DFT results

formula	symmetry	theory	remark	result
BaSr2Ge3O9	P-1	r²SCAN	-	CBM effective mass 0.44 m_0
monoclinic Hf2NiPt	P2_1/m	r²SCAN	metallic, and in good metals electrons carry most of the heat	B/G 3.58; longitudinal speed of sound 4.07 km/s; transverse elastic wave velocity vt 1.84 km/s; average sound velocity 2.07 km/s; Debye temperature 238 K; minimum lattice thermal conductivity 0.64 W/m·K
triclinic Rb2CuPu3O12	P-1	r²SCAN+U	-	modulus of the Cu atomic spin moment with SO coupling 0.59 μ_B; spin contribution to the total magnetic moment with SOC 2.87 μB per formula unit
PbSe3	P21/m	HSE	-	calculated VBM–CBM gap 0.48 eV